{"compound": "pair of neutral Ga and Sb atoms in vacuum", "system": "lowest-energy state found, with respect to the isolated atoms", "method": "scalar-relativistic ωB97M-V", "remark": "not checked against measurements", "E_int at R = 0.7 Å [eV]": 752.3, "E_int at R = 0.8 Å [eV]": 461.2, "E_int at R = 0.9 Å [eV]": 281.2, "E_int at R = 1 Å [eV]": 171.9, "E_int at R = 1.1 Å [eV]": 106.8, "E_int at R = 1.2 Å [eV]": 67.56}
{"compound": "an isolated pair of neutral Y and I atoms", "system": "lowest electronic state found, relative to the separate atoms", "method": "scalar-relativistic CCSD(T)", "remark": "not checked against measurements; less sure, as one determinant describes the pair poorly", "E_int at R = 1.3 Å [eV]": 87.92, "E_int at R = 1.4 Å [eV]": 61.77}
{"compound": "pair of neutral Se and Br atoms in vacuum", "system": "lowest-energy state found, with respect to the isolated atoms", "method": "scalar-relativistic PBE0", "remark": "not checked against measurements", "E_int at R = 0.3 Å [eV]": 7705.0, "E_int at R = 0.35 Å [eV]": 5168.4, "E_int at R = 0.4 Å [eV]": 3614.8, "E_int at R = 0.45 Å [eV]": 2574.6, "E_int at R = 0.5 Å [eV]": 1886.8, "E_int at R = 0.6 Å [eV]": 1074.9}
{"compound": "pair of neutral Cd and La atoms in vacuum", "system": "lowest-energy state found, with respect to the isolated atoms", "method": "scalar-relativistic r2SCAN", "remark": "not checked against measurements; r2SCAN's free La atom has a configuration that isn't the lowest in CCSD(T)", "E_int at R = 1.8 Å [eV]": 13.09, "E_int at R = 2 Å [eV]": 6.406, "E_int at R = 2.2 Å [eV]": 2.936, "E_int at R = 2.4 Å [eV]": 1.114, "E_int at R = 2.6 Å [eV]": 0.177, "E_int at R = 2.8 Å [eV]": -0.271}
{"compound": "pair of neutral Nb and Ru atoms in vacuum", "system": "lowest-energy state found, with respect to the isolated atoms", "method": "scalar-relativistic MP2", "remark": "not checked against measurements", "E_int at R = 1 Å [eV]": 175.6, "E_int at R = 1.1 Å [eV]": 101.6, "E_int at R = 1.2 Å [eV]": 57.31, "E_int at R = 1.3 Å [eV]": 30.01}
{"compound": "pair of neutral He and Kr atoms in vacuum", "system": "lowest-energy state found, with respect to the isolated atoms", "method": "scalar-relativistic ωB97M-V", "remark": "the same calculation in r2SCAN missed its lab check on noble gases' repulsion below 80 eV", "E_int at R = 0.07 Å [eV]": 8678.3, "E_int at R = 0.1 Å [eV]": 5087.8, "E_int at R = 0.125 Å [eV]": 3542.8, "E_int at R = 0.15 Å [eV]": 2573.7, "E_int at R = 0.2 Å [eV]": 1477.4, "E_int at R = 0.25 Å [eV]": 928.2}
{"compound": "pair of neutral Zr and Cs atoms in vacuum", "system": "lowest-energy state found, with respect to the isolated atoms", "method": "scalar-relativistic Hartree-Fock", "remark": "not checked against measurements", "E_int at R = 0.8 Å [eV]": 652.0, "E_int at R = 0.9 Å [eV]": 424.3, "E_int at R = 1 Å [eV]": 287.0, "E_int at R = 1.1 Å [eV]": 198.5, "E_int at R = 1.2 Å [eV]": 139.4, "E_int at R = 1.3 Å [eV]": 97.82}
{"compound": "pair of neutral Fe and Pt atoms in vacuum", "system": "lowest-energy state found, with respect to the isolated atoms", "method": "scalar-relativistic CCSD(T)", "remark": "not checked against measurements; lacks spin-orbit coupling, which matters here", "E_int at R = 1 Å [eV]": 146.6, "E_int at R = 1.1 Å [eV]": 89.27, "E_int at R = 1.2 Å [eV]": 54.77, "E_int at R = 1.3 Å [eV]": 33.72, "E_int at R = 1.4 Å [eV]": 20.52, "E_int at R = 1.5 Å [eV]": 11.74}
{"compound": "pair of neutral Co and Se atoms in vacuum", "system": "lowest-energy state found, with respect to the isolated atoms", "method": "scalar-relativistic PBE0", "remark": "not checked against measurements", "E_int at R = 2 Å [eV]": -2.882}
{"compound": "pair of neutral Li and I atoms in vacuum", "system": "lowest-energy state found, with respect to the isolated atoms", "method": "scalar-relativistic CCSD(T)", "remark": "not checked against measurements; less sure, as one determinant describes the pair poorly", "E_int at R = 0.125 Å [eV]": 7310.0}
{"compound": "pair of neutral Kr and Au atoms in vacuum", "system": "lowest-energy state found, with respect to the isolated atoms", "method": "scalar-relativistic Hartree-Fock", "remark": "not checked against measurements", "E_int at R = 0.35 Å [eV]": 9709.3, "E_int at R = 0.4 Å [eV]": 6701.0, "E_int at R = 0.45 Å [eV]": 4726.6, "E_int at R = 0.5 Å [eV]": 3359.2, "E_int at R = 0.6 Å [eV]": 1792.3, "E_int at R = 0.7 Å [eV]": 1039.8}
{"compound": "pair of neutral Tc and Tl atoms in vacuum", "system": "lowest-energy state found, with respect to the isolated atoms", "method": "scalar-relativistic r2SCAN", "remark": "not checked against measurements; r2SCAN's free Tc atom has a configuration that isn't the lowest in CCSD(T); lacks spin-orbit coupling, which matters here", "E_int at R = 1.1 Å [eV]": 183.8, "E_int at R = 1.2 Å [eV]": 121.2, "E_int at R = 1.3 Å [eV]": 80.65, "E_int at R = 1.4 Å [eV]": 54.01, "E_int at R = 1.5 Å [eV]": 36.05, "E_int at R = 1.6 Å [eV]": 23.70}
{"compound": "pair of neutral S and Ba atoms in vacuum", "system": "lowest-energy state found, with respect to the isolated atoms", "method": "scalar-relativistic LDA", "remark": "not checked against measurements", "E_int at R = 0.6 Å [eV]": 909.6, "E_int at R = 0.7 Å [eV]": 547.4, "E_int at R = 0.8 Å [eV]": 351.9, "E_int at R = 0.9 Å [eV]": 238.9, "E_int at R = 1 Å [eV]": 162.9, "E_int at R = 1.1 Å [eV]": 111.3}
{"compound": "pair of neutral B and Rh atoms in vacuum", "system": "lowest-energy state found, with respect to the isolated atoms", "method": "scalar-relativistic LDA", "remark": "not checked against measurements", "E_int at R = 0.125 Å [eV]": 10297.7, "E_int at R = 0.15 Å [eV]": 7455.0, "E_int at R = 0.2 Å [eV]": 4392.6, "E_int at R = 0.25 Å [eV]": 2813.5, "E_int at R = 0.3 Å [eV]": 1855.2, "E_int at R = 0.35 Å [eV]": 1258.8}
{"compound": "pair of neutral Ti and Ir atoms in vacuum", "system": "lowest-energy state found, with respect to the isolated atoms", "method": "scalar-relativistic LDA", "remark": "not checked against measurements", "E_int at R = 0.3 Å [eV]": 9471.4, "E_int at R = 0.35 Å [eV]": 6329.0, "E_int at R = 0.4 Å [eV]": 4325.7, "E_int at R = 0.45 Å [eV]": 3029.4, "E_int at R = 0.5 Å [eV]": 2178.9, "E_int at R = 0.6 Å [eV]": 1196.7}
{"compound": "pair of neutral He and Pd atoms in vacuum", "system": "lowest-energy state found, with respect to the isolated atoms", "method": "scalar-relativistic MP2", "remark": "not checked against measurements", "E_int at R = 0.7 Å [eV]": 65.15, "E_int at R = 0.8 Å [eV]": 38.92, "E_int at R = 0.9 Å [eV]": 23.47, "E_int at R = 1 Å [eV]": 14.05, "E_int at R = 1.1 Å [eV]": 8.250, "E_int at R = 1.2 Å [eV]": 4.717}
{"compound": "pair of neutral Ni and Pb atoms in vacuum", "system": "lowest-energy state found, with respect to the isolated atoms", "method": "scalar-relativistic Hartree-Fock", "remark": "not checked against measurements; lacks spin-orbit coupling, which matters here", "E_int at R = 1 Å [eV]": 197.8, "E_int at R = 1.1 Å [eV]": 128.3, "E_int at R = 1.2 Å [eV]": 82.52, "E_int at R = 1.3 Å [eV]": 53.79, "E_int at R = 1.4 Å [eV]": 35.60, "E_int at R = 1.5 Å [eV]": 23.76}
{"compound": "an isolated pair of neutral O and Sr atoms", "system": "lowest electronic state found, relative to the separate atoms", "method": "scalar-relativistic PBE0", "remark": "not checked against measurements", "E_int at R = 1.6 Å [eV]": -2.654}
{"compound": "pair of neutral O and Xe atoms in vacuum", "system": "lowest-energy state found, with respect to the isolated atoms", "method": "scalar-relativistic ωB97M-V", "remark": "not checked against measurements", "E_int at R = 0.5 Å [eV]": 865.8, "E_int at R = 0.6 Å [eV]": 494.9, "E_int at R = 0.7 Å [eV]": 302.2, "E_int at R = 0.8 Å [eV]": 191.0, "E_int at R = 0.9 Å [eV]": 119.8, "E_int at R = 1 Å [eV]": 73.11}
{"compound": "pair of neutral Zr and Sn atoms in vacuum", "system": "lowest-energy state found, with respect to the isolated atoms", "method": "scalar-relativistic MP2", "remark": "not checked against measurements; less sure, as one determinant describes the pair poorly", "E_int at R = 0.45 Å [eV]": 3925.8, "E_int at R = 1.8 Å [eV]": 8.409}
{"compound": "an isolated pair of neutral S and Rb atoms", "system": "lowest electronic state found, relative to the separate atoms", "method": "scalar-relativistic MP2", "remark": "not checked against measurements", "E_int at R = 0.5 Å [eV]": 1181.1, "E_int at R = 0.6 Å [eV]": 666.0, "E_int at R = 0.7 Å [eV]": 411.9, "E_int at R = 0.8 Å [eV]": 271.8, "E_int at R = 0.9 Å [eV]": 183.4, "E_int at R = 1 Å [eV]": 123.4}
{"compound": "pair of neutral Li and Mn atoms in vacuum", "system": "lowest-energy state found, with respect to the isolated atoms", "method": "scalar-relativistic PBE0", "remark": "not checked against measurements", "E_int at R = 0.7 Å [eV]": 65.64, "E_int at R = 0.8 Å [eV]": 39.98, "E_int at R = 0.9 Å [eV]": 24.73, "E_int at R = 1 Å [eV]": 15.91, "E_int at R = 1.1 Å [eV]": 10.90, "E_int at R = 1.2 Å [eV]": 8.055}
{"compound": "pair of neutral Hf and Pb atoms in vacuum", "system": "lowest-energy state found, with respect to the isolated atoms", "method": "scalar-relativistic r2SCAN", "remark": "not checked against measurements; lacks spin-orbit coupling, which matters here", "E_int at R = 1.2 Å [eV]": 141.6, "E_int at R = 1.3 Å [eV]": 94.11, "E_int at R = 1.4 Å [eV]": 62.65, "E_int at R = 1.5 Å [eV]": 41.70, "E_int at R = 1.6 Å [eV]": 27.53, "E_int at R = 1.8 Å [eV]": 11.23}
{"compound": "pair of neutral Ne and Br atoms in vacuum", "system": "lowest-energy state found, with respect to the isolated atoms", "method": "scalar-relativistic CCSD(T)", "remark": "not checked against measurements", "E_int at R = 1 Å [eV]": 56.27, "E_int at R = 1.1 Å [eV]": 36.49, "E_int at R = 1.2 Å [eV]": 24.60, "E_int at R = 1.3 Å [eV]": 17.12, "E_int at R = 1.4 Å [eV]": 12.11, "E_int at R = 1.5 Å [eV]": 8.590}
{"compound": "pair of neutral P and Ar atoms in vacuum", "system": "lowest-energy state found, with respect to the isolated atoms", "method": "scalar-relativistic LDA", "remark": "not checked against measurements", "E_int at R = 0.45 Å [eV]": 896.3, "E_int at R = 0.5 Å [eV]": 668.0, "E_int at R = 0.6 Å [eV]": 400.0, "E_int at R = 0.7 Å [eV]": 259.9, "E_int at R = 0.8 Å [eV]": 177.8, "E_int at R = 0.9 Å [eV]": 121.6}
{"compound": "pair of neutral Cu and Cs atoms in vacuum", "system": "lowest-energy state found, with respect to the isolated atoms", "method": "scalar-relativistic Hartree-Fock", "remark": "not checked against measurements", "E_int at R = 2.4 Å [eV]": 1.423}
{"compound": "free pair of neutral iron atoms", "system": "lowest-energy state found, with respect to the isolated atoms", "method": "scalar-relativistic LDA", "remark": "not checked against measurements", "E_int at R = 2 Å [eV]": -3.712}
{"compound": "pair of neutral Ge and Ta atoms in vacuum", "system": "lowest-energy state found, with respect to the isolated atoms", "method": "scalar-relativistic r2SCAN", "remark": "not checked against measurements", "E_int at R = 0.8 Å [eV]": 464.2, "E_int at R = 0.9 Å [eV]": 281.9}
{"compound": "pair of neutral Cr and Y atoms in vacuum", "system": "lowest-energy state found, with respect to the isolated atoms", "method": "scalar-relativistic Hartree-Fock", "remark": "not checked against measurements", "E_int at R = 0.6 Å [eV]": 893.5, "E_int at R = 0.7 Å [eV]": 529.4, "E_int at R = 0.8 Å [eV]": 313.2, "E_int at R = 0.9 Å [eV]": 188.3, "E_int at R = 1 Å [eV]": 118.7, "E_int at R = 1.1 Å [eV]": 76.05}
{"compound": "pair of neutral Tc and Rh atoms in vacuum", "system": "lowest-energy state found, with respect to the isolated atoms", "method": "scalar-relativistic PBE0", "remark": "not checked against measurements", "E_int at R = 1.3 Å [eV]": 38.12, "E_int at R = 1.4 Å [eV]": 21.17, "E_int at R = 1.5 Å [eV]": 11.01, "E_int at R = 1.6 Å [eV]": 5.094, "E_int at R = 1.8 Å [eV]": 0.018, "E_int at R = 2 Å [eV]": -2.069}
{"compound": "pair of neutral He and Se atoms in vacuum", "system": "lowest-energy state found, with respect to the isolated atoms", "method": "scalar-relativistic PBE0", "remark": "not checked against measurements", "E_int at R = 0.3 Å [eV]": 568.8, "E_int at R = 0.35 Å [eV]": 397.5, "E_int at R = 0.4 Å [eV]": 289.9, "E_int at R = 0.45 Å [eV]": 217.2, "E_int at R = 0.5 Å [eV]": 164.9, "E_int at R = 0.6 Å [eV]": 95.98}
{"compound": "an isolated pair of neutral Cr and Ag atoms", "system": "lowest electronic state found, relative to the separate atoms", "method": "scalar-relativistic CCSD(T)", "remark": "not checked against measurements", "E_int at R = 2.4 Å [eV]": -1.288}